| Compound | Case | Theory | Upward displacement of the Br atom at 14.8 fs [Å] | Upward displacement of the Br atom at 28.3 fs [Å] | Upward displacement of the Br atom at 44.8 fs [Å] | Upward displacement of the Br atom at 62.8 fs [Å] | Upward displacement of the Br atom at 83.8 fs [Å] | Upward displacement of the Br atom at 106.3 fs [Å] |
|---|---|---|---|---|---|---|---|---|
| hydroxylated monoclinic HfO₂(-111) (2.3 terminal and 2.3 bridging OH per nm²) with OH replaced by Br at 3.1 per nm² | recoil ejection of Br from the surface, individual trajectory of bromine recoiling perpendicularly outward from 0.29 Å below the slab's highest atom, initial kinetic energy 6.028 eV, 2 Br–Hf bonds to the surface, 0 K, 1.31 nm² cell | r2SCAN molecular dynamics | 0.55 | 1.01 | 1.52 | 2.01 | 2.52 | 3.01 |